Calculated properties

hexagonal Co3Rh (P-6m2) / DFT (PBEsol) / calculated band gap: 0.00 eV
Si2N2O (Cmc21) / hybrid DFT (HSE06) / calculated band gap: 6.52 eV